[LDA] (010)-oriented Tl2BiSbSe4 surface (C2/m, #12), 8.4 Å film (remark: doubtful: it includes the strain energy of another functional's geometry): γ_surf = 0.40 J m⁻²
[PBE0@PBE] CdBiO2Cl (P2_1/m, #11), ultrathin sheet, 1 layer: E_vac − E_VBM = 8.18 eV
[PBE] ordered Ge0.25Si0.75 (Cm, #8), neutral missing Si atom (site 1 of 9), 36-atom cell: mean radial shift ⟨Δr⟩ of the defect's first neighbours (negative if inward) = -0.135 Å, largest displacement magnitude among host-lattice atoms = 0.427 Å
[LDA] (010)-oriented B5N2P3 surface (Imm2, #44), 14.8 Å film: vacuum work function = 5.40 eV
[PW91] germanium monosulfide, Sb atom occupying a S lattice site in a sheet, 25% Sb (remark: doubtful): vacuum work function = 4.48 eV
[LDA] CrSBr (Pmmn), sheet, 2 layers: cleaving energy = 0.20 J m⁻²
[LDA] HgS, (110) film, about 12 Å thick: E_vac − E_VBM = 5.73 eV
[PBEsol] (100)-oriented KNi2Se2 surface (I4/mmm, #139), 3.9 Å film: avg. NN distance rNN = 2.441 Å, separation of the film's two opposite outermost atomic planes = 3.032 Å, minimum atomic pair distance r_min = 2.226 Å